Simulation summary

| crystal | space group | system | theory | result |
|---|---|---|---|---|
| Ca<sub>7</sub>La | P-6m2 | (0001) biaxial strain, ε<sub>∥</sub> = -3%, ε<sub>⊥</sub> = 0 | r2SCAN | mean distance to the closest neighbouring atom 3.785 angstrom; smallest first-neighbour distance of lanthanum 3.803 angstrom; first-shell La bond distance (max.) 3.867 angstrom |
| gray As | R-3m | +2.4% uniaxial strain along [1-100], other dimensions held | PBE+D3(BJ) | mean distance to the closest neighbouring atom 2.546 angstrom; smallest first-neighbour distance of arsenic 2.546 angstrom; first-shell As bond distance (max.) 2.572 angstrom |
| Cs<sub>2</sub>Al<sub>2</sub>Br<sub>3</sub>F<sub>3</sub> | R3m | lattice parameters set to Cs<sub>2</sub>Tl<sub>2</sub>Br<sub>3</sub>F<sub>3</sub> values | LDA | mean distance to the closest neighbouring atom 2.441 angstrom; mean distance d<sub>avg</sub> of the 3 nearest atoms from the Al site 2.191 angstrom |
| langasite-type Ba<sub>3</sub>Ga<sub>3</sub>Si<sub>2</sub>NbO<sub>14</sub> | - | +1.8% shear deformation between [1-100] and [0001] | PBEsol | mean distance to the closest neighbouring atom 1.860 angstrom; smallest first-neighbour distance of silicon 1.606 angstrom; first-shell Si bond distance (max.) 1.659 angstrom |
| α-Ti | P63/mmc | +5.4% shear strain between [0001] and [1-100] | PBEsol | mean distance to the closest neighbouring atom 2.769 angstrom; smallest first-neighbour distance of titanium 2.769 angstrom; first-shell Ti bond distance (max.) 2.914 angstrom |
| Ti<sub>2</sub>TaNi<sub>3</sub>Ge<sub>3</sub> | Amm2 | lattice parameters set to Ti<sub>2</sub>TaPd<sub>3</sub>Ge<sub>3</sub> values | PBE | mean distance to the closest neighbouring atom 2.582 angstrom; average first-shell bond length around the Ni site 2.784 angstrom |
| Lu<sub>4</sub>O<sub>3</sub>Se<sub>3</sub> | Cm | lattice parameters set to Lu<sub>4</sub>O<sub>3</sub>S<sub>3</sub> values | PBE | mean distance to the closest neighbouring atom 2.324 angstrom; average first-shell bond length around the Se site 2.823 angstrom |
| MgZnO2 | P4/mmm | +3% biaxial strain in the (001) plane, other dimensions held | PBE | mean distance to the closest neighbouring atom 2.145 angstrom; smallest first-neighbour distance of magnesium 2.145 angstrom; first-shell Mg bond distance (max.) 2.214 angstrom |
| Co<sub>3</sub>Pt<sub>2</sub>Ni<sub>3</sub> | Pm | under uniaxial strain of +4.5% in the [010] direction, other dimensions fixed | PBEsol | mean distance to the closest neighbouring atom 2.476 angstrom; smallest first-neighbour distance of cobalt 2.420 angstrom; first-shell Co bond distance (max.) 2.697 angstrom |
| HfTiO<sub>4</sub> | Pc | lattice parameters set to HfZrO<sub>4</sub> values | PBEsol | mean distance to the closest neighbouring atom 1.920 angstrom; mean distance d<sub>avg</sub> of the 7 nearest atoms from the Ti site 2.163 angstrom |
| L10 NiCu | P4/mmm | (100) biaxial strain, ε<sub>∥</sub> = +4.5%, ε<sub>⊥</sub> = 0 | PBE | mean distance to the closest neighbouring atom 2.504 angstrom; smallest first-neighbour distance of nickel 2.504 angstrom; first-shell Ni bond distance (max.) 2.617 angstrom |
| W4S5Se3 | Pm | +1% biaxial strain in the (001) plane, other dimensions held | PBE+D3(BJ) | mean distance to the closest neighbouring atom 2.446 angstrom; smallest first-neighbour distance of selenium 2.528 angstrom; first-shell Se bond distance (max.) 2.537 angstrom |